Calculated properties

At the DFT (LDA) level, InGaMgO<sub>4</sub> (space group R3m) (remark: doubtful: it includes the strain energy of another functional's geometry) shows a formation energy from the elements of -2.2 eV/atom.

At the DFT (LDA) level, Mg<sub>3</sub>Zn<sub>2</sub>S<sub>2</sub>Te<sub>3</sub> (space group Imm2) shows a formation energy from the elements of -0.8 eV/atom.

According to rev-vdW-DF2, W₂VReS₈ (space group Imm2) has a formation energy from the elements of -1.0 eV/atom.

According to LAK, MoTlF<sub>6</sub> (space group Fm-3m) (remark: doubtful: it includes the strain energy of another functional's geometry) has a formation energy from the elements of -2.6 eV/atom.

According to DFT-r2SCAN, Sr<sub>4</sub>Ag<sub>4</sub>AsPBi<sub>2</sub> (space group P3m1) has a formation energy from the elements of -0.8 eV/atom.

According to DFT-r2SCAN, Mg<sub>3</sub>MnO<sub>4</sub> (space group Cmmm) has a formation energy from the elements of -2.7 eV/atom.

At the SOGGA level, PdPt<sub>6</sub> (space group C2/m) (remark: doubtful: it includes the strain energy of another functional's geometry) shows a formation energy from the elements of 0.0 eV/atom.

According to DFT-r2SCAN, Mn<sub>6</sub>Al<sub>2</sub>BC (space group R-3m) has a formation energy from the elements of -0.2 eV/atom.

According to TPSS, BaPtO3 (space group P63/mmc) has a formation energy from the elements of -1.5 eV/atom.

At the DFT-r2SCAN level, PbCuPt2O6 (space group Cmmm) shows a formation energy from the elements of -0.8 eV/atom.

At the r2SCAN+D4 level, IBrCl2 (space group P-1) shows a formation energy from the elements of -0.4 eV/atom.

According to DFT-HSE06, Pb<sub>3</sub>SnCd<sub>2</sub>Te<sub>6</sub> (space group P3m1) (remark: doubtful: it includes the strain energy of another functional's geometry) has a formation energy from the elements of -0.4 eV/atom.

According to DFT-PBEsol, Sr<sub>3</sub>As<sub>2</sub> (tristrontium diarsenide) (space group Immm) has a formation energy from the elements of -1.0 eV/atom. In the lab, Sr3As2 (phase not stated) shows a formation enthalpy of -147.3 kcal/mol, or -1.278 eV/atom (298 K).

According to revTPSS, HfZrN2 (space group R-3m) (remark: doubtful: it includes the strain energy of another functional's geometry) has a formation energy from the elements of -1.9 eV/atom.

At the optPBE-vdW level, Mo<sub>5</sub>Pd (space group Cmmm) shows a formation energy from the elements of 0.1 eV/atom.

According to r2SCAN+rVV10, SnPtS3Se (space group Pm) has a formation energy from the elements of -0.5 eV/atom.